Sr-Rh-Ag compound Sr4RhAg2 (space group C2/m), (110)-oriented surface, 4.4 Å film by r2SCAN → workfunction 2.35 eV
ordered W0.25Mo0.75S0.5Te1.5 (space group Pm), neutral tellurium vacancy (V_Te) (site 1 of 6), 24-atom cell by HSE06+D3(BJ) → N(E) within ~0.4 eV of EF 0.239 states/eV per atom
MgMnSn (space group P4/nmm), Cd substituting for Mg, 1 in 8 by r2SCAN → N(E) within ~0.4 eV of EF 0.435 states/eV per atom, electron spin polarization in an energy window around EF -29.80 %, total spin moment per cell 30.98 μB, max. atomic spin moment ms 4.077 μB
CrSeBr (space group P3m1), sheet, 3 layers by rMS-RPBEl (remark: doubtful) → VBM depth below vacuum 4.65 eV